DFT results

According to PBEsol, adsorbed atomic Cl on the (0001) surface of Ru (P63/mmc) (unreconstructed, with the A step (close-packed, with a square microfacet), on the vicinal (01-19) surface with terraces 10.5 Å wide on average, between A and B steps in turn, one Cl per 8.1 Å of step, with Cl at the step, in an fcc hollow, bonded to 1 Ru of the step's foot and 2 Ru of the terrace) (remark: not checked against measurements; on a coarse k-mesh; may be a saddle) has an energy relative to the most stable step site of 0.46 eV. At the PBEsol level, an atomic S adsorbate on the (111)-oriented surface of platinum (Fm-3m, #225) (non-reconstructed (557) slab, terraces 13.6 Å across, S at the (100)-type close-packed step, line density 1/(8.3 Å), S–Pt bonds: 2 to the step edge, 2 to the step foot) (remark: not checked against measurements; on a coarse k-mesh; may be a saddle) shows an energy relative to the most stable step site of 0.15 eV.